Simulation summary

We ran r²SCAN+U on InSnMoO$_{6}$ [P4$_{2}$nm] and found that its K$_{0}$ is 212 GPa.
When MnFe2AuN [P4/mmm] is calculated with r2SCAN, the interband contribution to ε$_{2}$ at 3 eV is 14 and the interband contribution to ε$_{2}$ at 5 eV is 11.
We ran r2SCAN on TaRhAu2 [I-4m2] and found that its orbital-resolved DOS at E$_{F}$ for Ta 5d (eV⁻¹ per Ta atom) is 1.28, its orbital-resolved DOS at E$_{F}$ for Rh 4d (eV⁻¹ per Rh atom) is 0.36 and its orbital-resolved DOS at E$_{F}$ for Au 5d (eV⁻¹ per Au atom) is 0.11.
When ScMnRu2C [P4/mmm] is calculated with r2SCAN, the zz component of the Sc electric-field-gradient tensor in its principal axis system is -1.20 ×10²¹ V/m², the η of the EFG at Sc is 0.00, the magnitude of e²qQ/h at the Sc site is 6.36 MHz, the highest Sc NQR frequency is 1.36 MHz, the zz component of the Mn electric-field-gradient tensor in its principal axis system is -9.64 ×10²¹ V/m² and the η of the EFG at Mn is 0.00.
When Mn(SeO$_{4}$)$_{2}$ [C2/m] is calculated with r²SCAN+rVV10, the electron band mass is 3.40 m_e.
We ran r2SCAN on cristobalite-type BPO$_{4}$ [I-4] and found that its n(B 2p) per atom summed over filled states is 1.1, its B 2p-band center vs. VBM (occupied states) is -6.25 eV, its n(P 3p) per atom summed over filled states is 1.1, its P 3p-band center vs. VBM (occupied states) is -5.55 eV, its n(O 2p) per atom summed over filled states is 5.0 and its O 2p-band center vs. VBM (occupied states) is -2.79 eV.
We ran r2SCAN on SrAg$_{2}$ZnAl [Imm2] and found that its interband contribution to ε$_{2}$ at 0.5 eV is 33, its interband contribution to ε$_{2}$ at 0.75 eV is 38, its interband contribution to ε$_{2}$ at 1 eV is 33, its interband contribution to ε$_{2}$ at 1.25 eV is 28, its interband contribution to ε$_{2}$ at 1.5 eV is 28 and its interband contribution to ε$_{2}$ at 2 eV is 15.
When LaMgSn2 [P4/mmm] is calculated with r2SCAN, the average Bader volume per La atom is 24.0 Å3, the average Bader volume per Mg atom is 10.3 Å3 and the average Bader volume per Sn atom is 36.8 Å3.
We ran r²SCAN+U on Cs$_{2}$TlMo$_{3}$F$_{12}$ [C2/m] and found that its electron band mass is 1.30 m_e.
When BaCuScTe$_{3}$ [P2$_{1}$/m] is calculated with r²SCAN+rVV10, the C$_{44}$ is 23.4 GPa, the C$_{55}$ is 18.6 GPa, the C$_{66}$ is 36.7 GPa, the C$_{15}$ is -3.6 GPa, the C$_{25}$ is -2.0 GPa and the C$_{35}$ is 3.4 GPa.
We ran r2SCAN on Y$_{5}$ZrRh$_{6}$ [Immm] and found that its atomic volume is 19.6 Å³/atom.
When Mn3FeSi4 [R3] is calculated with r2SCAN, the C$_{15}$ is 3.1 GPa.